First-principles data

surface step Al(CH<sub>3</sub>)<sub>2</sub>ClI* → Al(CH<sub>3</sub>)ClI* + CH<sub>3</sub>* on Al-terminated ZrAl<sub>3</sub>(110) with the D0₂₃ structure by harmonic transition-state theory on r²SCAN+rVV10//rev-vdW-DF2 (remark: the same calculation in rev-vdW-DF2 missed its lab check on barriers) -> log₁₀ of the forward rate constant k<sub>f</sub> (s⁻¹) at 200 °C 1.0, log₁₀ of the forward rate constant k<sub>f</sub> (s⁻¹) at 300 °C 3.1, log₁₀ of the forward rate constant k<sub>f</sub> (s⁻¹) at 400 °C 4.5, log10 of the backward rate constant in site⁻¹ s⁻¹ at 300 °C and unit coverages -1.1
the reaction C2H4* → CH2CH* + H* on Al-terminated NiAl(100) by harmonic transition-state theory on rev-vdW-DF2 (remark: this method missed its lab check on barriers) -> log₁₀ of the forward rate constant k<sub>f</sub> (s⁻¹) at 200 °C 0.5, log₁₀ of the forward rate constant k<sub>f</sub> (s⁻¹) at 300 °C 2.7, log₁₀ of the forward rate constant k<sub>f</sub> (s⁻¹) at 400 °C 4.2, log10 of the backward rate constant in site⁻¹ s⁻¹ at 300 °C and unit coverages 2.7, log10 of the reaction probability per gas-surface collision at 300 °C 0.0
reaction Hf(MeCp)2(NH3)* → Hf(MeCp)2* + NH3* on Hf/N-terminated HfN(100) by harmonic transition-state theory on rev-vdW-DF2 (remark: this method missed its lab check on barriers; no saddle, as the path falls straight to the products) -> log₁₀ of the forward rate constant k<sub>f</sub> (s⁻¹) at 200 °C 11.9, log₁₀ of the forward rate constant k<sub>f</sub> (s⁻¹) at 300 °C 12.1, log₁₀ of the forward rate constant k<sub>f</sub> (s⁻¹) at 400 °C 12.2, log10 of the backward rate constant in site⁻¹ s⁻¹ at 300 °C and unit coverages 1.5
WO<sub>2</sub>Cl<sub>2</sub>* → WOCl<sub>2</sub>* + O* on tetragonal WSi<sub>2</sub>(112), Si-terminated, 4.0 N(CH<sub>3</sub>)<sub>2</sub> nm⁻² precoverage, 1.24 nm² cell by harmonic transition-state theory on rev-vdW-DF2 (remark: this method missed its lab check on clean surfaces' barriers; the surface itself rearranges; the layer rearranges into a higher form than its reference, and a lower one may exist; may be too fast, as any rise to the separated fragments isn't counted) -> log₁₀ of the forward rate constant k<sub>f</sub> (s⁻¹) at 200 °C 2.9, log₁₀ of the forward rate constant k<sub>f</sub> (s⁻¹) at 300 °C 4.6, log₁₀ of the forward rate constant k<sub>f</sub> (s⁻¹) at 400 °C 5.9
step CH<sub>3</sub>CH<sub>2</sub>OH* → CH<sub>3</sub>CH<sub>2</sub>O* + H* on hfac-precovered Ir(111) (1.9 hfac/nm²), 1.61 nm² cell, hfac: hexafluoroacetylacetonate by harmonic transition-state theory on optB88-vdW//rev-vdW-DF2 (remark: the same calculation in rev-vdW-DF2 missed its lab check on clean surfaces' barriers) -> log₁₀ of the forward rate constant k<sub>f</sub> (s⁻¹) at 200 °C 3.9, log₁₀ of the forward rate constant k<sub>f</sub> (s⁻¹) at 300 °C 5.6, log₁₀ of the forward rate constant k<sub>f</sub> (s⁻¹) at 400 °C 6.7, log10 of the backward rate constant in site⁻¹ s⁻¹ at 300 °C and unit coverages 9.4
the reaction Al(CH3)3* → Al(CH3)2* + CH3* on Al/Rh-terminated RhAl(110) precovered with 15.8 Rh per nm², 1.01 nm² cell by harmonic transition-state theory on rev-vdW-DF2 (remark: this method missed its lab check on clean surfaces' barriers; a bond is so stretched that an adsorbate may be little more than its pieces; an adsorbed state may be short-lived; it may split as it lands; only an estimate, as no saddle converged; further bonds break past the saddle) -> log₁₀ of the forward rate constant k<sub>f</sub> (s⁻¹) at 200 °C 11.6, log₁₀ of the forward rate constant k<sub>f</sub> (s⁻¹) at 300 °C 11.8, log₁₀ of the forward rate constant k<sub>f</sub> (s⁻¹) at 400 °C 11.9
SiH<sub>2</sub>Cl<sub>2</sub>* dissociating into SiHCl<sub>2</sub>* and H* on Ru/Si-terminated RuSi (CsCl type) (110) precovered with 2.1 trimethylenemethane per square nanometre, 0.97 nm² cell, tmm: trimethylenemethane by harmonic transition-state theory on rev-vdW-DF2 (remark: this method missed its lab check on clean surfaces' barriers; the surface itself rearranges; the layer rearranges into a higher form than its reference, and a lower one may exist; an adsorbed state may be short-lived; it may split as it lands) -> log₁₀ of the forward rate constant k<sub>f</sub> (s⁻¹) at 200 °C 11.2, log₁₀ of the forward rate constant k<sub>f</sub> (s⁻¹) at 300 °C 11.5, log₁₀ of the forward rate constant k<sub>f</sub> (s⁻¹) at 400 °C 11.8
reaction Ti(CH3)2Cp2* → Ti(CH3)Cp2* + CH3* on N/Ti-terminated TiN(100) by harmonic transition-state theory on optB88-vdW//rev-vdW-DF2 (remark: the same calculation in rev-vdW-DF2 missed its lab check on barriers; the barrier may be too low, as DFT didn't follow the whole path) -> log₁₀ of the forward rate constant k<sub>f</sub> (s⁻¹) at 200 °C 9.1, log₁₀ of the forward rate constant k<sub>f</sub> (s⁻¹) at 300 °C 9.7, log₁₀ of the forward rate constant k<sub>f</sub> (s⁻¹) at 400 °C 10.2, log10 of the backward rate constant in site⁻¹ s⁻¹ at 300 °C and unit coverages 4.7, log10 of the reaction probability per gas-surface collision at 300 °C 0.0
the reaction N2* → 2 N* on Mo(321) precovered with 12.6 NH per nm², 1.11 nm² cell by harmonic transition-state theory on RPBE//rev-vdW-DF2 (remark: the barrier may be too high, as the path starts above the reactants' lowest state; the layer rearranges into a higher form than its reference, and a lower one may exist) -> log₁₀ of the forward rate constant k<sub>f</sub> (s⁻¹) at 200 °C 1.7, log₁₀ of the forward rate constant k<sub>f</sub> (s⁻¹) at 300 °C 3.4, log₁₀ of the forward rate constant k<sub>f</sub> (s⁻¹) at 400 °C 4.7, log10 of the backward rate constant in site⁻¹ s⁻¹ at 300 °C and unit coverages -10.2
SiCl<sub>3</sub>* → SiCl<sub>2</sub>* + Cl* step on Ni-terminated δ-Ni<sub>2</sub>Si(100), indexed with b < a < c, at an Si precoverage of 13.4 nm⁻², 1.05 nm² cell by harmonic transition-state theory on optB88-vdW//rev-vdW-DF2 (remark: the same calculation in rev-vdW-DF2 missed its lab check on clean surfaces' barriers; the surface itself rearranges; the barrier may be too high, as the path starts above the reactants' lowest state; the saddle has no imaginary mode on a rigid slab) -> log₁₀ of the forward rate constant k<sub>f</sub> (s⁻¹) at 200 °C 5.6, log₁₀ of the forward rate constant k<sub>f</sub> (s⁻¹) at 300 °C 6.8, log₁₀ of the forward rate constant k<sub>f</sub> (s⁻¹) at 400 °C 7.6
the reaction BF3* → BF2* + F* on Rh(100) by harmonic transition-state theory on r²SCAN+rVV10//rev-vdW-DF2 (remark: the same calculation in rev-vdW-DF2 missed its lab check on barriers) -> log₁₀ of the forward rate constant k<sub>f</sub> (s⁻¹) at 200 °C 5.7, log₁₀ of the forward rate constant k<sub>f</sub> (s⁻¹) at 300 °C 6.7, log₁₀ of the forward rate constant k<sub>f</sub> (s⁻¹) at 400 °C 7.4, log10 of the backward rate constant in site⁻¹ s⁻¹ at 300 °C and unit coverages 10.2, log10 of the reaction probability per gas-surface collision at 300 °C -5.2
loss of one Br atom from adsorbed SiBr<sub>3</sub> to the surface, forming SiBr<sub>2</sub>* and Br*, on Si-terminated Mo<sub>5</sub>Si<sub>3</sub>(110) by harmonic transition-state theory on r²SCAN+rVV10//rev-vdW-DF2 (remark: the same calculation in rev-vdW-DF2 missed its lab check on barriers; further bonds break past the saddle) -> log₁₀ of the forward rate constant k<sub>f</sub> (s⁻¹) at 200 °C 10.9, log₁₀ of the forward rate constant k<sub>f</sub> (s⁻¹) at 300 °C 11.2, log₁₀ of the forward rate constant k<sub>f</sub> (s⁻¹) at 400 °C 11.4, log10 of the backward rate constant in site⁻¹ s⁻¹ at 300 °C and unit coverages 0.4
reaction Ru(C2H5)Cp(CO)2* → Ru(C2H5)(CO)2* + (Cp)* on Ru(10-15) precovered with 4.1 C2H5 per nm², 1.69 nm² cell by harmonic transition-state theory on rev-vdW-DF2 (remark: this method missed its lab check on clean surfaces' barriers; the barrier may be far too high, as the path may not begin at the reactant's lowest pose; the saddle has no imaginary mode on a rigid slab; DFT didn't follow the whole path; may be too fast, as any rise to the separated fragments isn't counted) -> log₁₀ of the forward rate constant k<sub>f</sub> (s⁻¹) at 200 °C 2.2, log₁₀ of the forward rate constant k<sub>f</sub> (s⁻¹) at 300 °C 4.2, log₁₀ of the forward rate constant k<sub>f</sub> (s⁻¹) at 400 °C 5.6
the reaction Si3H8* → SiH3SiH2SiH2* + H* on Ni/Si-terminated NiSi(111) precovered with 6.9 Cl per nm², 1.16 nm² cell by harmonic transition-state theory on rev-vdW-DF2 (remark: this method missed its lab check on clean surfaces' barriers; an adsorbed state may be short-lived) -> log₁₀ of the forward rate constant k<sub>f</sub> (s⁻¹) at 200 °C 10.2, log₁₀ of the forward rate constant k<sub>f</sub> (s⁻¹) at 300 °C 10.7, log₁₀ of the forward rate constant k<sub>f</sub> (s⁻¹) at 400 °C 11.0
the reaction Ta(CH3)3Cl2* → Ta(CH3)3Cl* + Cl* on Si-terminated TaSi2(10-12) precovered with 17.7 Ta per nm², 1.53 nm² cell by harmonic transition-state theory on rev-vdW-DF2 (remark: this method missed its lab check on clean surfaces' barriers; the surface itself rearranges; it may split as it lands; the layer has a lower arrangement that the search missed; the barrier may be far too high, as the path may not begin at the reactant's lowest pose; may be too fast, as any rise to the separated fragments isn't counted) -> log₁₀ of the forward rate constant k<sub>f</sub> (s⁻¹) at 200 °C 10.4, log₁₀ of the forward rate constant k<sub>f</sub> (s⁻¹) at 300 °C 10.7, log₁₀ of the forward rate constant k<sub>f</sub> (s⁻¹) at 400 °C 11.0
reaction NH* + O* → OH* + N* on Al/Cu-terminated η2-CuAl(001) (axes b < c < a) by harmonic transition-state theory on r²SCAN+rVV10//rev-vdW-DF2 (remark: the same calculation in rev-vdW-DF2 missed its lab check on barriers) -> log10 of the site-normalized forward rate constant in s⁻¹ at unit coverages, 200 °C 0.2, log10 of the site-normalized forward rate constant in s⁻¹ at unit coverages, 300 °C 2.4, log10 of the site-normalized forward rate constant in s⁻¹ at unit coverages, 400 °C 3.9, log10 of the backward rate constant in site⁻¹ s⁻¹ at 300 °C and unit coverages 5.4
conversion of surface-bound cyclopentadienyl into surface-bound cyclo[CCHCHCHCH] and an adsorbed hydrogen atom on the Si/Ti-terminated (0001) face of Ti<sub>5</sub>Si<sub>3</sub> by harmonic transition-state theory on RPBE//rev-vdW-DF2 (remark: the program warned about an electronic state) -> log₁₀ of the forward rate constant k<sub>f</sub> (s⁻¹) at 200 °C 5.1, log₁₀ of the forward rate constant k<sub>f</sub> (s⁻¹) at 300 °C 6.5, log₁₀ of the forward rate constant k<sub>f</sub> (s⁻¹) at 400 °C 7.4, log10 of the backward rate constant in site⁻¹ s⁻¹ at 300 °C and unit coverages -0.5
the reaction TiF4* → TiF3* + F* on Si-terminated C54-TiSi2(111) precovered with 3.7 N(CH3)2 per nm², 1.36 nm² cell by harmonic transition-state theory on rev-vdW-DF2 (remark: this method missed its lab check on clean surfaces' barriers; the saddle has no imaginary mode on a rigid slab; the surface itself rearranges; the layer rearranges into a higher form than its reference, and a lower one may exist; may be too fast, as any rise to the separated fragments isn't counted) -> log₁₀ of the forward rate constant k<sub>f</sub> (s⁻¹) at 200 °C 5.9, log₁₀ of the forward rate constant k<sub>f</sub> (s⁻¹) at 300 °C 6.6, log₁₀ of the forward rate constant k<sub>f</sub> (s⁻¹) at 400 °C 7.2, decadic logarithm of the reactive sticking coefficient at 300 °C in the absence of blocking by the layer -5.0
Cp abstraction from adsorbed AlCpCl2, giving adsorbed AlCl2 and adsorbed Cp, on Al/Ru-terminated RuAl(110) by harmonic transition-state theory on optB88-vdW//rev-vdW-DF2 (remark: the same calculation in rev-vdW-DF2 missed its lab check on barriers; an adsorbate's ring lies on the surface, and has nearly left its metal) -> log₁₀ of the forward rate constant k<sub>f</sub> (s⁻¹) at 200 °C 8.8, log₁₀ of the forward rate constant k<sub>f</sub> (s⁻¹) at 300 °C 9.7, log₁₀ of the forward rate constant k<sub>f</sub> (s⁻¹) at 400 °C 10.3
breakdown of CH<sub>2</sub>C already adsorbed on Co/Si-terminated CoSi<sub>2</sub>(110) into CH<sub>2</sub>* and adsorbed C by harmonic transition-state theory on r²SCAN+rVV10//rev-vdW-DF2 (remark: the same calculation in rev-vdW-DF2 missed its lab check on barriers) -> log₁₀ of the forward rate constant k<sub>f</sub> (s⁻¹) at 200 °C -2.5, log₁₀ of the forward rate constant k<sub>f</sub> (s⁻¹) at 300 °C 0.2, log₁₀ of the forward rate constant k<sub>f</sub> (s⁻¹) at 400 °C 2.1, log10 of the backward rate constant in site⁻¹ s⁻¹ at 300 °C and unit coverages -1.3
dissociation of adsorbed SiH<sub>3</sub>SiH<sub>2</sub> into adsorbed SiH<sub>3</sub> and SiH<sub>2</sub> on the Si-terminated Mo<sub>3</sub>Si(110) surface precovered with 14.8 silicon atoms per nm², 1.35 nm² cell by harmonic transition-state theory on rev-vdW-DF2 (remark: this method missed its lab check on clean surfaces' barriers; the layer has a lower arrangement that the search missed) -> log₁₀ of the forward rate constant k<sub>f</sub> (s⁻¹) at 200 °C 2.2, log₁₀ of the forward rate constant k<sub>f</sub> (s⁻¹) at 300 °C 3.9, log₁₀ of the forward rate constant k<sub>f</sub> (s⁻¹) at 400 °C 5.2
reaction Al(CH<sub>3</sub>)<sub>3</sub>Cl(a) + Cu(a) → Al(CH<sub>3</sub>)<sub>2</sub>Cl(a) + Cu(CH<sub>3</sub>)(a) on Al/Cu-terminated (101) θ-CuAl<sub>2</sub> by harmonic transition-state theory on rev-vdW-DF2 (remark: this method missed its lab check on barriers; the barrier may be too low, as DFT didn't follow the whole path; a lower minimum lies just before the saddle) -> log10 of the site-normalized forward rate constant in s⁻¹ at unit coverages, 200 °C 8.2, log10 of the site-normalized forward rate constant in s⁻¹ at unit coverages, 300 °C 8.9, log10 of the site-normalized forward rate constant in s⁻¹ at unit coverages, 400 °C 9.5
the reaction Co(CH2CHCH2)(CO)3* → Co(CH2CHCH2)(CO)2* + CO* on Co/Si-terminated CoSi(100) precovered with 6.4 Cl per nm², 1.56 nm² cell by harmonic transition-state theory on rev-vdW-DF2 (remark: this method missed its lab check on clean surfaces' barriers; the surface itself rearranges; the layer rearranges into a higher form than its reference, and a lower one may exist; the barrier may be too high, as the path starts above the reactants' lowest state; the saddle has no imaginary mode on a rigid slab; may be too fast, as any rise to the separated fragments isn't counted) -> log₁₀ of the forward rate constant k<sub>f</sub> (s⁻¹) at 200 °C 2.0, log₁₀ of the forward rate constant k<sub>f</sub> (s⁻¹) at 300 °C 4.0, log₁₀ of the forward rate constant k<sub>f</sub> (s⁻¹) at 400 °C 5.4
CH<sub>2</sub>OH* → CHOH* + H* on Si-terminated HfSi(210) (b < c < a) by harmonic transition-state theory on RPBE//rev-vdW-DF2 -> log₁₀ of the forward rate constant k<sub>f</sub> (s⁻¹) at 200 °C 3.8, log₁₀ of the forward rate constant k<sub>f</sub> (s⁻¹) at 300 °C 5.4, log₁₀ of the forward rate constant k<sub>f</sub> (s⁻¹) at 400 °C 6.6, log10 of the backward rate constant in site⁻¹ s⁻¹ at 300 °C and unit coverages 6.2
Ta(CH<sub>3</sub>)<sub>2</sub>(NH<sub>2</sub>)Cl<sub>2</sub>* → Ta(CH<sub>3</sub>)<sub>2</sub>Cl<sub>2</sub>* + NH<sub>2</sub>* on the N-terminated ε-TaN(10-11) surface by harmonic transition-state theory on rev-vdW-DF2 (remark: this method missed its lab check on barriers; a bond is so stretched that an adsorbate may be little more than its pieces) -> log₁₀ of the forward rate constant k<sub>f</sub> (s⁻¹) at 200 °C 10.2, log₁₀ of the forward rate constant k<sub>f</sub> (s⁻¹) at 300 °C 10.7, log₁₀ of the forward rate constant k<sub>f</sub> (s⁻¹) at 400 °C 11.1
Al(CH<sub>2</sub>CHCH<sub>2</sub>)(C<sub>2</sub>H<sub>5</sub>)<sub>2</sub>* → Al(C<sub>2</sub>H<sub>5</sub>)<sub>2</sub>* + CH<sub>2</sub>CHCH<sub>2</sub>* on Al-terminated Ni<sub>2</sub>Al<sub>3</sub>(10-11) by harmonic transition-state theory on r²SCAN+rVV10//rev-vdW-DF2 (remark: the same calculation in rev-vdW-DF2 missed its lab check on barriers) -> log₁₀ of the forward rate constant k<sub>f</sub> (s⁻¹) at 200 °C 11.5, log₁₀ of the forward rate constant k<sub>f</sub> (s⁻¹) at 300 °C 11.7, log₁₀ of the forward rate constant k<sub>f</sub> (s⁻¹) at 400 °C 11.9, log10 of the backward rate constant in site⁻¹ s⁻¹ at 300 °C and unit coverages 7.7, log10 of the reaction probability per gas-surface collision at 300 °C 0.0
W(C<sub>6</sub>H<sub>6</sub>)* → W* + C<sub>6</sub>H<sub>6</sub>* on the W(110) surface by harmonic transition-state theory on optB88-vdW//rev-vdW-DF2 (remark: the same calculation in rev-vdW-DF2 missed its lab check on barriers; an adsorbate's ring lies on the surface, and has nearly left its metal) -> log₁₀ of the forward rate constant k<sub>f</sub> (s⁻¹) at 200 °C 9.0, log₁₀ of the forward rate constant k<sub>f</sub> (s⁻¹) at 300 °C 9.7, log₁₀ of the forward rate constant k<sub>f</sub> (s⁻¹) at 400 °C 10.2
reaction SiH3CH3* → SiH2CH3* + H* on Si-terminated PtSi(011) (axes b < a < c) precovered with 3.8 CH2CHCH2 per nm², 1.58 nm² cell by harmonic transition-state theory on optB88-vdW//rev-vdW-DF2 (remark: the same calculation in rev-vdW-DF2 missed its lab check on clean surfaces' barriers) -> log₁₀ of the forward rate constant k<sub>f</sub> (s⁻¹) at 200 °C 1.5, log₁₀ of the forward rate constant k<sub>f</sub> (s⁻¹) at 300 °C 3.2, log₁₀ of the forward rate constant k<sub>f</sub> (s⁻¹) at 400 °C 4.4, log10 of the backward rate constant in site⁻¹ s⁻¹ at 300 °C and unit coverages -0.7, decadic logarithm of the reactive sticking coefficient at 300 °C in the absence of blocking by the layer -8.0
the reaction MoO(HCl)(NH2)Cl3* → MoO(NH2)Cl3* + HCl* on Mo/N-terminated β-Mo2N(001) by harmonic transition-state theory on rev-vdW-DF2 (remark: this method missed its lab check on barriers; only an estimate, as no saddle converged) -> log₁₀ of the forward rate constant k<sub>f</sub> (s⁻¹) at 200 °C 10.4, log₁₀ of the forward rate constant k<sub>f</sub> (s⁻¹) at 300 °C 10.7, log₁₀ of the forward rate constant k<sub>f</sub> (s⁻¹) at 400 °C 11.0, log10 of the backward rate constant in site⁻¹ s⁻¹ at 300 °C and unit coverages -8.3
reaction Ti(cyclo[CCHCHCHCHCH])(C6H6)* → Ti(C6H6)* + cyclo[CCHCHCHCHCH]* on Si-terminated TiSi(210) (axes b < c < a) by harmonic transition-state theory on r²SCAN+rVV10//rev-vdW-DF2 (remark: the same calculation in rev-vdW-DF2 missed its lab check on barriers; an adsorbate's ring lies on the surface, and has nearly left its metal; the saddle has no imaginary mode on a rigid slab) -> log₁₀ of the forward rate constant k<sub>f</sub> (s⁻¹) at 200 °C 8.5, log₁₀ of the forward rate constant k<sub>f</sub> (s⁻¹) at 300 °C 9.1, log₁₀ of the forward rate constant k<sub>f</sub> (s⁻¹) at 400 °C 9.6